{"compound": "Ca1 Cu2 Ga2 Sr1", "space_group": "#164", "method": "r2SCAN", "remark": "without LO-TO splitting", "top zone-centre optical mode [cm-1]": 192}
{"compound": "AgCu", "space_group": "Pm-3m", "system": "on the lattice of PdCu", "method": "LDA", "remark": "without LO-TO splitting", "top zone-centre optical mode [cm-1]": 243}
{"compound": "Hg1 S6 Se1 Zn6", "space_group": "#160", "method": "HSE06", "remark": "without LO-TO splitting", "top zone-centre optical mode [cm-1]": 339}
{"compound": "Ge1 S4 Zn2", "space_group": "#121", "method": "PBEsol", "remark": "without LO-TO splitting", "top zone-centre optical mode [cm-1]": 384}